DFT results

[r2SCAN meta-GGA] tetragonal AcHO (#129), (103) facet: surface energy γ = 0.7 J/m2
[r2SCAN meta-GGA] orthorhombic Ge3Te4S2 (#43), (011) facet: surface energy γ = 0.2 J/m2
[r2SCAN meta-GGA] TiRu4BeSi2 (I41/amd), (110) surface: surface energy γ = 2.5 J/m2
[r2SCAN meta-GGA] orthorhombic MgCoIrS4 (#74), (110) facet, spin-restricted: surface energy γ = 0.9 J/m2
[r2SCAN+rVV10] orthorhombic Si3B4O12 (#43), (100) facet: surface energy γ = 1.1 J/m2
[r2SCAN meta-GGA] cubic Li2InAl (#216), (110) facet: surface energy γ = 0.7 J/m2
[r2SCAN meta-GGA] stannite Ag2ZnSiSe4, (110) facet (remark: perhaps lowered by a distortion): surface energy γ = 0.4 J/m2
[r2SCAN meta-GGA] monoclinic TlGeTe2 (#14), (010) facet: surface energy γ = 0.1 J/m2